Simulation summary

| Compound | Theory | μ_tot [D] |
|---|---|---|
| gaseous Sb(N(CH3)2)2(HCOO) | ωB97X-D3(BJ) | 1.70 |